{"formula": "AlH2Cp adsorbed on Al-terminated D023-ZrAl3(110)", "xc": "rev-vdW-DF2", "nearest-neighbor distance from adsorbate Al to surface Al [Å]": 2.63, "d_min(Al–Zr), adsorbate Al to surface Zr [Å]": 2.78, "d_min(H–Al), adsorbate H to surface Al [Å]": 1.76, "intramolecular Al–C bond length of the adsorbed species [Å]": 2.09, "max. C-C bond length (adsorbate) [Å]": 1.45, "intramolecular Al–H bond length of the adsorbed species [Å]": 1.80}